WMo2Se2S4 (P-6m2) was studied in r2SCAN+rVV10, where its hole mass (in the ab plane) equals 0.57 m_e and its hole mass (along c) equals 14 m_e.
Cd1 Se4 Si1 Tl2 (I-42m, tetragonal) was studied in r2SCAN+rVV10, where its hole mass (in the ab plane) equals 0.48 m_e and its hole mass (along c) equals 4.3 m_e.
Within r2SCAN, Ag2 Al2 Ge1 S6 (C2/m, monoclinic) is found to have a hole mass (along b) of 0.61 m_e, a hole mass (at 2° from [10−1]) of 0.85 m_e and a hole mass (at 6° from [101]) of 1.6 m_e.
Ag2SiTe2Se (Cmc21) was studied in r2SCAN+rVV10, where its hole mass (along a) equals 0.36 m_e, its hole mass (along c) equals 0.98 m_e and its hole mass (along b) equals 1.5 m_e.
Within r2SCAN, Na3ScAl2Se6 (C2/m) is found to have a hole mass (along b) of 0.70 m_e, a hole mass (along a) of 0.72 m_e and a hole mass (normal to the ab plane) of 8.0 m_e.
Ba6 Pt1 S5 (C2/m, monoclinic) was studied in r2SCAN+rVV10, where its hole mass (along [10−1]) equals 1.0 m_e, its hole mass (along [101]) equals 3.9 m_e and its hole mass (along b) equals 4.3 m_e.
C10H9N3O3 (P-1, triclinic) was studied in r2SCAN+rVV10, where its hole mass (at 14° from [01−1]) equals 5.0 m_e and its hole mass (at 11° from a) equals 30 m_e.
Within r2SCAN, CsRb3P2O7 (C2/m) is found to have a hole mass (at 17° from a) of 4.5 m_e, a hole mass (along b) of 5.5 m_e and a hole mass (at 17° from the normal to the ab plane) of 20 m_e.
Cs1 S1 Se1 (P-1, triclinic) was studied in r2SCAN+rVV10, where its hole mass (at 15° from [110]) equals 1.2 m_e, its hole mass (at 7° from [1−10]) equals 1.8 m_e and its hole mass (at 7° from c) equals 7.4 m_e.
Within r2SCAN, Ce1 O6 Pb1 Te1 (P-31c, trigonal) is found to have a hole mass (in the ab plane) of 0.90 m_e and a hole mass (along c) of 0.74 m_e.
Within r2SCAN+rVV10, Hf3ZrS8 (R-3m) is found to have a hole mass (in the ab plane) of 1.9 m_e and a hole mass (along c) of 0.42 m_e.
RbZn2P3O10 (C2/c) was studied in r2SCAN, where its hole mass (at 5° from c) equals 17 m_e.
SmSF (P4/nmm) was studied in r2SCAN, where its hole mass (in the ab plane) equals 0.44 m_e and its hole mass (along c) equals 6.8 m_e.
Within r2SCAN+U+rVV10, Cl6 Rb1 Tl1 W1 (P-31c, trigonal) is found to have a hole mass (in the ab plane) of 2.9 m_e and a hole mass (along c) of 5.8 m_e.
Within r2SCAN, Ga1 O6 Rh1 Zn3 (R3m, rhombohedral) is found to have a hole mass (in the ab plane) of 5.2 m_e and a hole mass (along c) of 30 m_e.
MgMo2O5 (Cmcm) was studied in r2SCAN+U, where its hole mass (along c) equals 2.1 m_e, its hole mass (along a) equals 14 m_e and its hole mass (along b) equals 14 m_e.